First-principles data

| crystal | space group | system | method | remark | result |
|---|---|---|---|---|---|
| stannite-type Cu$_2$HgSnSe$_4$ | - | - | r2SCAN | - | E$_{form}$ -0.3 eV atom⁻¹ |
| IrRhCdIn | F-43m | - | r2SCAN | without LO-TO splitting | ω$_{max}$(Γ) 184 cm^-1 |
| RhCu5 | Cmmm | - | OFR2 | - | cell volume per atom 12 Å³ per atom |
| CdZrZn2 | P4/mmm | - | r2SCAN | without LO-TO splitting | ω$_{max}$(Γ) 190 cm^-1 |
| MgLaIrGe$_2$ | #119 | - | PBEsol | - | DOS within ~0.2 eV of E$_F$ 0.471 states/eV per atom; G$_H$ 59.53 GPa; Young's modulus E in the Hill approximation 151.3 GPa; elastic modulus C$_{11}$ 165.6 GPa; elastic modulus C$_{12}$ 79.52 GPa; elastic modulus C$_{13}$ 78.40 GPa |
| L11 CuNi | R-3m | - | r2SCAN | - | a 2.479 Å; c 12.24 Å; ρ 9.349 g/cm3; average nearest-neighbor distance 2.479 Å; average distance between Cu and its 12 nearest neighbours 2.485 Å |
| Ga$_2$NP | #160 | +1.5% biaxial strain parallel to (0001) | r2SCAN | - | ε$_⊥$ (normal to the (0001) plane) -0.675 % |
| LiAlC | F-43m | - | WC | without LO-TO splitting | ω$_{max}$(Γ) 591 cm^-1 |
| In$_2$BP$_3$ | #119 | - | PBEsol | without LO-TO splitting | ω$_{max}$(Γ) 603 cm^-1 |
| Zr5Co | P4/mmm | +1.5% shear strain between [100] and [001] | PET-OMat-S (machine-learned potential) | without LO-TO splitting | ω$_{max}$(Γ) 189 cm^-1 |
| V$_3$Mo | #225 | - | LDA | - | DOS within ~0.2 eV of E$_F$ 1.341 states/eV per atom; average v$_F$ 4.367 10⁵ m/s |
| BaBeSbH | #156 | cell parameters taken from SrBeSbH | PBEsol | - | lowest Γ-point phonon frequency excluding acoustic modes (imaginary reported as negative) 132.5 cm^-1; one-third of the trace of the high-frequency dielectric tensor 11.09; directionally averaged long-wavelength refractive index 3.331; optical anisotropy Δn (n$_e$ − n$_o$) -0.245 |
| SrAlPt$_2$Ga$_4$ | #38 | - | HSE06 | - | DOS within ~0.2 eV of E$_F$ 0.310 states/eV per atom |
| NbRu2In | Fm-3m | - | PBEsol | doubtful | intrinsic resistivity at 300 K 28 μΩ-cm |
| GeBi4Te7 | P-3m1 | +4.5% shear strain between [1-100] and [0001] | GFN1-xTB (tight binding) | - | lowest Γ-point phonon frequency excluding acoustic modes (imaginary reported as negative) -156.4 cm^-1 |
| As3P | P-3m1 | - | r2SCAN+D3(BJ) | - | cell volume per atom 24 Å³ per atom |
| LiHgBr$_3$ | #12 | +0.5% biaxial strain parallel to (001) | HSE06+D3(BJ) | - | cell volume per atom 28 Å³ per atom |
| TaWTi2Si4 | Pmm2 | - | PBEsol | without LO-TO splitting | ω$_{max}$(Γ) 423 cm^-1 |
| BaSr$_2$S$_3$ | #164 | - | PET-OMat-S (machine-learned potential) | - | directionally averaged lattice thermal conductivity κ$_L$ at room temperature 4.196 W/(m K); in-plane (⊥ c) lattice thermal conductivity at room temperature 4.381 W/(m K); c-axis phonon thermal conductivity κ$_{ph}$ at room temperature 3.828 W/(m K); directionally averaged lattice thermal conductivity at room temperature without isotope scattering 4.217 W/(m K) |
| BaAuSi | #51 | - | rSCAN | doubtful: it includes the strain energy of another functional's geometry | E$_{form}$ -0.6 eV atom⁻¹ |
| PNO | Cc | +3% biaxial strain in the (001) plane | r2SCAN | - | ΔE vs. the undeformed cell 4.940 meV per atom; average in-plane normal stress (+ tensile, − compressive) 2.490 GPa |
| CrMn$_2$Ni | #225 | (001)-plane biaxial strain: +3.6%, cell clamped out of plane | optPBE-vdW | doubtful | net spin moment 1.1 Bohr magnetons per atom |
| Pt$_5$In | #189 | +1.6% biaxial strain parallel to (0001) | PET-OMat-S (machine-learned potential) | - | lowest Γ-point phonon frequency excluding acoustic modes (imaginary reported as negative) 64.92 cm^-1 |
| BaSr$_2$Mg$_2$O$_5$ | #12 | - | r2SCAN+D3(BJ)-ATM | doubtful: it includes the strain energy of another functional's geometry | E$_{form}$ -2.7 eV atom⁻¹ |